DFT results

In the lab, unstrained GaAs (ZnS type, F-43m) shows a band gap of 1.35 eV (298 K). MS2 gives zinc-blende GaAs [F-43m] (-3% uniaxial strain along [001]) a calculated lowest direct band-gap energy E_dir of 0.767 eV.
r²SCAN+rVV10 gives Pb2Si4C3Ge3 [No. 156] a cell volume per atom of 17.8 Å3/atom.
GGA-PBE gives MgGeN2 (magnesium germanium nitride) [No. 166] (biaxially strained by +2% in the (0001) plane, cell otherwise fixed) a mean high-frequency relative permittivity of 6.450, an orientationally averaged refractive index in the long-wavelength limit of 2.540 and a n_e − n_o of -0.238.
RPBE gives the copper cadmium sulfide CuCdS2 [No. 115] a cell volume per atom of 22.5 Å3/atom.
GFN1-xTB (tight binding) gives the indium gallium aluminum arsenide In2Ga2AlAs5 [No. 8] (+1% uniaxial deformation along [001]) (remark: doubtful: the reference from which the result counts may be unsound) an E(ε) − E(0) of -5.251 meV/atom.
GGA-PBEsol gives AuSiAs [No. 216] (remark: doubtful) a mean carrier speed at the Fermi energy of 5.643 10⁵ m/s.
WC gives Cd4Se3S [No. 221] a calculated E_gap of 0.00 eV.
When unstrained ThB6 (CaB6 type, Pm-3m) is measured, the band gap is 0 eV (a metal, no gap). optB86b-vdW predicts that ThB6 [Pm-3m] (+0.8% biaxial strain in the (001) plane) has a calculated E_gap of 0.00 eV.
GGA-PBEsol predicts that the strontium titanium niobium oxide Sr2TiNbO6 [No. 123] has a lattice parameter along the a axis of 3.963 Å, a c lattice constant of 7.918 Å, a density ρ of 5.501 g/cc and a mean nearest-neighbour (NN) spacing of 2.124 Å.
GGA-PBE gives AuSbS2 [No. 12] a cell volume per atom of 22.0 Å3/atom.
r²SCAN gives Ge3Si5C4 [No. 6] (biaxially strained by -1.6% in the (100) plane) a cell volume per atom of 13.3 Å3/atom.
PBE+D3(BJ) predicts that the tungsten molybdenum selenide W3MoSe8 [No. 25] (+1.5% uniaxial deformation along [010]) (remark: doubtful) has an average electron effective mass of 0.76 m₀.